rhombohedral lead bismuth selenide (PbBi2Se4) [R-3m]; rev-vdW-DF2; harmonic mean of the directional hole effective masses 0.178 m_e
trigonal indium aluminum gallium nitride (In3Al2GaN6) [P31m]; DFT-PBEsol; harmonic mean of the directional hole effective masses 0.339 m_e; Voigt–Reuss–Hill shear modulus 73.90 GPa; aggregate Young's modulus Y (VRH) 192.0 GPa; Γ-point frequency of the computational cell's topmost phonon branch 698.2 1/cm; mixing energy relative to InGaN2 and InAlN2 in the P3m1 structure -0.794 meV per atom; Hill-averaged Poisson ratio 0.299
monoclinic hafnium zirconium tin sulfide (HfZr2SnS8) [Cm]; PBE+D3(BJ); harmonic mean of the directional hole effective masses 0.638 m_e
monoclinic magnesium zinc oxide (Mg5Zn2O7) [C2/m]; DFT-r2SCAN; harmonic mean of the directional hole effective masses 1.578 m_e
2H-CdI2; DFT-PBE; harmonic mean of the directional hole effective masses 0.674 m_e
monoclinic PdRbCsBr3Cl3 [C2]; DFT-r2SCAN (remark: doubtful); harmonic mean of the directional hole effective masses 1.177 m_e
trigonal ZnMgCd4Se2Te4 [P3m1]; DFT-PBE; harmonic mean of the directional hole effective masses 0.217 m_e
tetragonal yttrium tantalum oxide (YTaO4) [I-4m2]; DFT-PBEsol; harmonic mean of the directional hole effective masses 2.918 m_e
trigonal barium strontium titanium oxide (BaSr2Ti3O9) [P-3m1]; DFT-PBEsol; harmonic mean of the directional hole effective masses 1.139 m_e
HfTi2SnO8 [Imm2]; RPBE; harmonic mean of the directional hole effective masses 2.198 m_e; mixing energy relative to HfTi3O8 and HfSn3O8 in the Immm structure 16.92 meV per atom
orthorhombic Sb2Te3 [Pnma], isolated sheet, thickness 1 layer; PBEsol+D3 (remark: doubtful); harmonic mean of the directional hole effective masses 0.479 m_e
cubic potassium lanthanum titanium oxide (KLaTi2O6) [Fm-3m]; WC; harmonic mean of the directional hole effective masses 1.184 m_e; Voigt–Reuss–Hill shear modulus 117.5 GPa; aggregate Young's modulus Y (VRH) 294.0 GPa; C11 362.3 GPa; C12 114.2 GPa; C44 113.3 GPa